According to transition-state theory on HSE06-D3(BJ)//r2SCAN+rVV10, the reaction N-H* + SiH3(NSi2H6) → N-SiH2(NSi2H6)* + H2 (first ligand exchange) on β-Si3N4 (0001) surface with NH2 and NH densities of 6.0 and 6.0 nm⁻², respectively (1.50 nm² surface cell) (remark: r2SCAN+rVV10 missed its lab check on barriers) has a base-10 logarithm of the rate constant (s⁻¹) at 300 °C, with the adsorbed state as the initial state of 2.2 and a base-10 logarithm of the rate constant (s⁻¹) at 400 °C, with the adsorbed state as the initial state of 3.4.
At the r2SCAN on r2SCAN+rVV10 geometries level, the reaction Ti-O + H2O → Ti-OH + H-O of one molecule with one Ti-O bond in glassy TiO2 (for one 1.88 Å Ti–O bond chosen for its low-energy transition state, attacked Ti coordinated by 5 O, leaving O by 3 Ti, Ti–O–Ti angles 101° and 127° to that bond) (remark: the same calculation in r2SCAN+rVV10 missed its lab check on reaction energies; a learned potential made the glass; other bonds change too; the search is unsure in glasses with a metal; the attacked bond doesn't fully break) shows an energy of the product minus that of the free molecule plus the empty glass of -0.33 eV.
According to transition-state theory on HSE06-D3(BJ)//r2SCAN+rVV10, the reaction O-H* + HfCl4 → O-HfCl3* + HCl at a full inhibitor layer of tris(dimethylamino)(methyl)silane (bound by SiMe(NMe2)3 + H* → SiC5H15N2* + C2H7N; 1.4 per nm²), less one molecule per cell, on amorphous SiO2 with 4.1 OH/nm² (in-plane cell area 1.45 nm², pressure of the gas 10 Pa) (remark: not checked against measurements; one patch of a glass that a learned potential made; the slab has a lower form; with estimated vibrations) has an Arrhenius parameter Ea for the rate constant from the adsorbed state at 250 °C of 0.64 eV, a log10[k(250 °C)/s⁻¹] for the adsorbed precursor state reacting of 7.0, a log10 of the backward rate constant (s⁻¹) at 250 °C of 9.7, an activation energy from the local Arrhenius slope for gaseous product desorption at 250 °C of 0.37 eV, a lg(k_des/s⁻¹) for gaseous product desorption, T = 250 °C of 12.1 and a log10 of the reaction probability per impingement at T = 250 °C of 0.0.
At the DD-PBE0 level, interstitial H in amorphous InGaZnO4 of low density (4.75 g/cm³) (168-atom sample no. 6) (remark: a learned potential made the glass; not checked against measurements) shows a position of the (+1/-1) defect level below the bottom of the conduction band (energetically most favourable site for each charge, hydride centres only at -1) of 0.07 eV and a trap depth below EC of the (+1/-1) level, with the energetically preferred site taken for each charge of 0.38 eV.